Calculated properties

r2SCAN+rVV10 gives rhombohedral TlAu3Rb2Sb2 (R-3m, #166) a largest principal effective mass of holes of 1.34 m_0, a vertical energy spacing from the valence band edge to the next band below of 0.28 eV, a smallest vertical gap to the next band up among states near the conduction band edge of 1.05 eV and a minimum energy spacing between the highest and second-highest valence bands near the band edge of 0.11 eV.

a calculation of effective masses (r2SCAN on HSE06's structure, without spin-orbit coupling) predicts that orthorhombic calcium tellurite (Pnma, #62) has an abs(E_v↑ − E_v↓) of 0.00 eV and an average effective mass of the heavier carrier of 1.53 m_0.

r2SCAN, of the electrons alone, at long wavelengths gives orthorhombic MgNa2F4 (Pbam, #55) a birefringence Δn of 0.009 and a real part of the refractive index of 1.362.

r2SCAN meta-GGA gives orthorhombic PbPtSr (Pnma, #62) a mean atomic volume of 25.8 A^3/atom.